DFT results

PBEsol+DMFT predicts that VMoP2 (Pmc21) (2 + 2 superlattice) has a largest lasting moment of a d shell in the paramagnet of 0.171 μB, a largest instantaneous moment of a d shell of 1.825 μB and a mass enhancement of the quasiparticles of 1.175.
TASK gives InGaSe2I2 (Cm) a hole mass (harmonic mean over directions) of 0.707 m_e.
r2SCAN gives Ta2S5 (#12) a volume of 30.0 Å³/atom.
PBEsol gives NaBeBi (P63/mmc) (remark: doubtful) a mean electronic relative permittivity of 12.93, a mean lattice thermal conductivity at 300 K of 4.731 W/(m K), a lattice thermal conductivity across the c axis at 300 K of 6.633 W/(m K), a mean lattice thermal conductivity at 300 K with a single isotope of each element of 4.731 W/(m K) and a long-wavelength refractive index (mean over directions) of 3.595.
MACE-MPA-0 (machine-learned potential) predicts that HfPtZn4 (#191) has an elastic constant C44 of 31.93 GPa, a Poisson's ratio (Hill average) of 0.336, a longitudinal speed of sound in a polycrystal of 4.075 km/s, a transverse speed of sound in a polycrystal of 2.024 km/s and an elastic Debye temperature of 271.0 K.
HSE06 predicts that Mg3Pb4S7 (#166) (+2.25% uniaxial strain parallel to [0001]) has a computed smallest direct gap of 1.483 eV.
PET-OMAD-S (machine-learned potential) gives SrLu2Se4 (#227) a volume of 30.3 Å³/atom.
MACE-MPA-0 (machine-learned potential) predicts that Rb2AgAuTe2 (P-6m2) has a shear modulus (Hill average) of 13.09 GPa, a Young's modulus (Hill average) of 33.30 GPa, an elastic constant C11 of 66.22 GPa, an elastic constant C12 of 32.34 GPa, an elastic constant C13 of 8.02 GPa and an elastic constant C33 of 25.62 GPa.